First-principles data

## 4H-CSi (P63mc), pair made of an O interstitial defect and an O interstitial defect (O_i–O_i), 4H polytype, charge -1, spin 1/2, about C1 symmetry, nucleus: C with 4 Si at 1.87 to 1.92 Å, 4.56 Å from the atom with the most spin
PBEsol on HSE06 geometries results
remark: this charge is never the stable one
A_iso(¹³C): 18.8 MHz
¹³C anisotropic hyperfine parameter b (A∥ = a + 2b): 7.03 MHz
Voronoi spin population of the atom: 0.067 electrons

## diamond (C), substitutional F impurity (FC), charge -2, spin 1/2, about Cs symmetry, nucleus: C with 4 C at 1.52 to 1.55 Å, 2.31 Å from the atom with the most spin
PBEsol on HSE06 geometries results
A_iso(¹³C): 38.5 MHz
¹³C anisotropic hyperfine parameter b (A∥ = a + 2b): 3.28 MHz
Voronoi spin population of the atom: 0.031 electrons

## α-quartz O2Si, pair made of a H interstitial defect and a C substitutional on O (H_i–C_O), charge 0, spin 1/2, about C1 symmetry, nucleus: C with 1 H at 1.08 Å and 2 Si at 1.80 Å, part of the defect and with the most spin
DD-PBE0 on HSE06 geometries results
A_iso(¹³C): 73.2 MHz
¹³C anisotropic hyperfine parameter b (A∥ = a + 2b): 72.4 MHz
Voronoi spin population of the atom: 0.796 electrons